Computed values

Crystal; Symmetry; Theory; Remark; E_form [eV/atom]
W₂ZrN₃; P3m1; r2SCAN+D3(BJ)+SOC; doubtful: it includes the strain energy of another functional's geometry; -0.5